Calculated properties

c-Si, complex formed by Ni in an interstitial position and a substitutional S atom (Ni_i–S_Si), charge +2, atom: Ni with 1 S at 2.16 Å and 5 Si at 2.26 to 2.57 Å, part of the defect by HSE06 ΔSCF on r2SCAN geometries (remark: such values missed their lab check, which had only other elements; one k-point can split like atoms by about 0.3 eV) => Ni 2p BE shift referenced to the Ni_i defect with charge 0 1.11 eV